DFT results

We ran harmonic transition-state theory on r2SCAN+rVV10//rev-vdW-DF2 on MoBr4* dissociation to MoBr3* + Br* on Al/Mo(110) with 14.3 Al atoms/nm² (A = 1.12 nm²) (remark: the same calculation in rev-vdW-DF2 missed its lab check on clean surfaces' barriers; may be too fast, as any rise to the separated fragments isn't counted) and found that its log10 of the reaction probability per collision from the gas (300 °C) is 0.0.